According to r2SCAN+rVV10//rev-vdW-DF2, the bimolecular surface reaction of Zn(C<sub>2</sub>H<sub>5</sub>) and PtF<sub>6</sub> adsorbates to Zn(C<sub>2</sub>H<sub>5</sub>)F and PtF<sub>5</sub> adsorbates on the (111) face of platinum (remark: the same calculation in rev-vdW-DF2 missed its lab check; the path may rise further; a lower minimum lies just before the saddle; only an estimate, as no saddle converged; further bonds break past the saddle; the top lies below the separated reactants or products) has an activation barrier from the separately adsorbed reactants of -0.64 eV.
At the r2SCAN level, Cd migration by the vacancy mechanism in Mo (Im-3m) (on Mo's site, paired with a vacancy of Mo) shows a Bader charge of Cd (in the lowest state) of -0.23 e, a magnetic moment of Cd (in the lowest state) of 0 μB, a relaxation volume (in the lowest state) of -3.3 Å³ and a shortest Cd-Mo distance (in the lowest state) of 2.75 Å.